Simulation summary

Formula; System; Functional; Remark; Fermi level, counted upwards from the conduction band minimum, at which the ion takes two electrons and parts into a neutral O vacancy and a distant ion (charge +1) [eV]
substitutional F at the O site in amorphous InGaZnO4 quenched at 3 K/ps; O site originally coordinated by Ga (1.82 Å), Zn (1.91 Å) and In (2.07 Å); DFT-HSE06; "a learned potential made the glass; not checked against measurements; one site in one model"; 0.56